rhombohedral SnGe₁₁Si₂ [R3m, rhombohedral] (P = 2 GPa) was studied in r²SCAN, where its volumetric strain equals -2.537 %.

rhombohedral LaRu₂FeO₆ [R3, rhombohedral] (under biaxial strain of +1.2% in the (0001) plane) was studied in PBEsol (remark: doubtful), where its cell volume per atom equals 11.3 Å^3/atom.

Ba2HfSe4 [P21/m] (+2.25% shear strain between [100] and [010]) was studied in r²SCAN (remark: doubtful), where its directional harmonic mean hole mass ⟨1/m_h*⟩⁻¹ equals 1.399 m_0.

Within r²SCAN, V11Co [Immm] (-1.2% uniaxial strain along [001]) is found to have a cell volume per atom of 12.9 Å^3/atom.

Within SevenNet-0 (machine-learned potential), orthorhombic Zr₃PbO [Cmcm, orthorhombic] is found to have a lowest q = 0 optical phonon frequency ν_opt (minus sign if imaginary) of 65.01 cm⁻¹.

Within PBEsol, orthorhombic YPb₂ [Cmcm, orthorhombic] is found to have a N(E) within ~0.2 eV of E_F of 0.520 states/eV per atom.

hexagonal Au₂InGa₂ [P6₃/mmc, hexagonal] (+1% [0001] uniaxial strain) was studied in PBEsol, where its N(E) within ~0.2 eV of E_F equals 0.322 states/eV per atom, its energy difference ΔE with respect to the unstrained lattice equals 0.699 meV/atom and its uniaxial stress σ (positive in tension) equals 1.234 GPa.

Cs2GeCl3Br [I4mm] (on the lattice of Cs2SnCl3Br) was studied in evGW0@r2SCAN, where its theoretical E_g equals 3.60 eV.

Within PBEsol+DMFT, monoclinic VPtGe [P2₁/m, monoclinic] is found to have a maximum PM-phase persistent d-shell moment of 0.211 μ_B, an instantaneous d-shell moment (maximum over sites) of 1.855 μ_B and an effective mass enhancement of 1.245.

Within r²SCAN, orthorhombic Ir₄AgCu [Amm2, orthorhombic] (+1.2% [010] uniaxial strain) is found to have a longest center-to-vertex distance in the Ag coordination polyhedron of 2.801 Å and a mean transverse strain ε_trans of -0.332 %.

Within PBEsol, Zr2MnNi2 [Immm] is found to have a reflectance at 589 nm of 60.92 %, a n at 589 nm of 3.060, a k (589 nm) of 3.852, a n at 193 nm of 1.007 and a k (193 nm) of 2.182.

Within DSH, rhombohedral Sn₃Ge₂SiN₈ [R3m, rhombohedral] is found to have a theoretical E_g of 2.29 eV.